hydroxylated (-111) surface of monoclinic HfO2 (2.3 terminal OH/nm², 2.3 bridging OH/nm², 2.3 H2O/nm²), Ru atom (bonded to 4 O, and to 2 O of the surface) of intact adsorbed RuO4, surface concentration Γ = 0.76 nm⁻²; PBEsol ΔSCF on r²SCAN+rVV10 geometries (remark: its lab check passed, but had no case like this; its calibration, in a metal, may not carry over; a bond of the surface opens; less sure, as electrons probably drifted into a level that the hole pulls down; functionals disagree widely; less sure for a transition metal in a compound); Ru 3d5/2 core-level binding energy (CLBE, from the surface's pre-adsorption vacuum level, aligned to one measured peak) 291.34 eV
clean RuAl(110), surface Ru atom (bonded to H, 6 Al and 4 Ru, and to C and Pt of the adsorbate; 0.3 Å above the adsorbate-free surface's top heavy atom) beside intact adsorbed Pt(MeCp)Me3, surface concentration Γ = 1.00 nm⁻²; r²SCAN ΔSCF on r²SCAN+rVV10 geometries (remark: its lab check passed, but had no case like this; partly dissociated, with a bond stretched by over 18%; its calibration, in a metal, may not carry over; at best metastable, as a reacted form is lower); binding energy of the Ru 3d5/2 photoemission line (zero at the Fermi level, calibrated using one measured line) 279.02 eV
bare Ti(0001), Ru atom (in O2Ru; bonded to 2 O, and to 2 Ti of the surface) of reacted RuO4 (split into ORu (on Ti) and 3 × O (on Ti)), coverage 0.84 per nm²; RPBE ΔSCF on r²SCAN+rVV10 geometries (remark: its lab check passed, but had no case like this; its calibration, in a metal, may not carry over; other products may be lower; less sure for a transition metal in a compound); binding energy of the Ru 3d5/2 photoemission line (zero at the Fermi level, calibrated using one measured line) 279.07 eV
bare GaN(10-10), Ru atom (in O4Ru; bonded to 4 O, and to N of the surface) of reacted RuO4 (split into O3Ru (on Ga and N) and O (on Ga)), coverage 1.01 per nm²; HSE06 ΔSCF on r²SCAN+rVV10 geometries (remark: its lab check passed, but had no case like this; its calibration, in a metal, may not carry over; other products may be lower; less sure, as electrons probably drifted into a level that the hole pulls down; functionals disagree widely; less sure for a transition metal in a compound); Ru 3d5/2 core-level binding energy (CLBE, from the surface's pre-adsorption vacuum level, aligned to one measured peak) 289.62 eV
Ru(0001)-p(2×2)-O (θ = 1/4, hcp sites), surface Ru atom (bonded to 9 Ru, and to N of the adsorbate; 1.2 Å below the adsorbate-free surface's top heavy atom) beside intact adsorbed NH, surface concentration Γ = 0.99 nm⁻²; r²SCAN ΔSCF on r²SCAN+rVV10 geometries; binding energy of the Ru 3d5/2 photoemission line (zero at the Fermi level, calibrated using one measured line) 279.73 eV; Ru 3d5/2 BE shift from the substrate signal -0.26 eV; Ru 3d5/2 CLS in the initial-state approximation, relative to the substrate peak -0.17 eV; final-state contribution to the Ru 3d5/2 core-level shift relative to the substrate peak -0.09 eV
bare Cu(111), Ru atom (bonded to 8 C, and to Cu of the surface) of intact adsorbed RuCpEt(CO)2, coverage 1.14 per nm²; PBEsol ΔSCF on r²SCAN+rVV10 geometries (remark: its lab check passed, but had no case like this; its calibration, in a metal, may not carry over; less sure for a transition metal in a compound); binding energy of the Ru 3d5/2 photoemission line (zero at the Fermi level, calibrated using one measured line) 280.63 eV